First-principles data

1. amorphous GeSe, reaction Ge-Se + HCl → Ge-Cl + H-Se of one molecule with one Ge-Se bond, at one 2.4 Å bond picked as typical, with the attacked Ge bonded to 2 Se and 2 Ge, and the leaving Se to 2 Ge at an angle of 96° to the bond, before the molecule comes: r2SCAN+rVV10 (remark: a learned potential made the glass) q$_{Bader}$(attacked Ge) 0.44 e, atoms-in-molecules (AIM) net charge of the leaving selenium -0.52 e
2. Si–Ge bond cleavage in Si(GeH$_3$)$_2$(OH)-GeH$_3$ (a cluster model of SiGe) by NH$_2$O⁻ in aqueous solution, associative pathway, 3 additional explicit waters, etchant concentration 1 mol/L: ωB97M-V/SMD//B3LYP-D4 (remark: this method missed its lab check; ωB97M-V's barriers for Ge and SiGe are far above those from measured etch rates) Gibbs free energy barrier at 25 °C (largest rise from the reactants or any preceding minimum) 40.0 kJ mol⁻¹, base-10 logarithm of the per-bond Eyring rate in s⁻¹ at 25 °C and an etchant concentration of 1 mol L⁻¹ 5.8